Computed values

Calculations on NiSi (MnP-type), (111) twin boundary, Cl on Si site (1 solute atom per 1.14 nm²) with r²SCAN (remark: not checked against measurements) yield a lowest segregation energy, referenced to a substitutional site in bulk NiSi (negative values favour segregation) of -0.67 eV.